Calculated properties

Formula  Symmetry  System  Theory  Result
trigonal Al2AsGaP2  P3m1  ε_[11-20] = +1%, uniaxial  PBEsol  calculated minimum direct energy gap 1.426 eV
hexagonal Ag2AsBa2Sn  P-6m2  -  r2SCAN  enthalpy of formation -0.73 eV/atom